Q: What does HSE06+D3(BJ) give for an ultrathin sheet of MoTaS₄ (No. 51) (2 layers)?
A: The density of states within about 0.2 eV of the Fermi energy is 0.274 states/eV per atom.

Task: estimate the DFT-LDA result for Y substituting for Ca in cubic CaSiO3 perovskite (Pm-3m) (12.5% Y).
Answer: calculated HOMO-LUMO gap 0.000 eV

Q: What does HSE06+D3(BJ) give for Hf_{Zr} (site 2 of 3) in Zr₃S₂Te₄ (No. 156) (1 in 12) (remark: doubtful)?
A: The density of states within about 0.4 eV of the Fermi energy is 0.148 states/eV per atom.

Task: estimate the DFT (PBEsol) result for VPbAsO₆ (No. 149) (remark: doubtful).
Answer: conduction-band effective mass 0.69 m_0

Q: What does r²SCAN+D3(BJ)-ATM give for neutral V_{In} in Ga₉In₂Ag (No. 123) (24-atom cell)?
A: The density of states within about 0.4 eV of the Fermi energy is 0.377 states/eV per atom.

Q: What does HSE06 hybrid DFT give for the (11-20) surface of CdSnCl6 (R-3) (9.4 Å film)?
A: The calculated minimum direct band gap is 2.534 eV.

Q: What does r2SCAN meta-GGA give for neutral V_{S} in ZnMgS₂ (No. 122) (32-atom cell)?
A: The mean radial displacement of the defect's first coordination shell (positive outward) is -0.254 Å and the displacement d_max of the most displaced host atom is 0.551 Å.

Task: estimate the r²SCAN+SOC result for the Sn₄Pt₃(001) surface (No. 12) (16.2 Å film).
Answer: specific surface energy 0.85 J m⁻²

Task: estimate the DFT (PBEsol) result for neutral S_{Sn} in SnBa₃S₄ (No. 25) (32-atom cell).
Answer: calculated widest band gap in the vicinity of the Fermi level 1.312 eV and calculated HOMO-LUMO gap 1.312 eV

Q: What does r²SCAN+SOC give for Pb_{Ti} (3-fold site) in ε-TiO (1 in 18)?
A: The density of states within about 0.4 eV of the Fermi energy is 0.209 states/eV per atom.

Task: estimate the DFT (PBEsol) result for Co₇Ti₆ (No. 166).
Answer: cell volume per atom 12.5 Å³/atom

Q: What does HSE06 hybrid DFT give for Co_{Pd} in ZnPdSr₆ (No. 163) (1 in 4)?
A: The density of states within about 0.4 eV of the Fermi energy is 0.750 states/eV per atom.